Calculations on a C vacancy near the interface of SiO2 on 4H-SiC(1-100) (in 4H-SiC, 5.6 Å from interface 1, site coordinated by 4 Si) with DFT-HSE06 (remark: one site in one model; not converged with the cell's size; an unsure charge correction; this method missed its lab check) yield a transition level above valence band of amorphous SiO2 (-3/-4) of 4.79 eV and a transition level below conduction band of amorphous SiO2 (-3/-4) of 2.68 eV.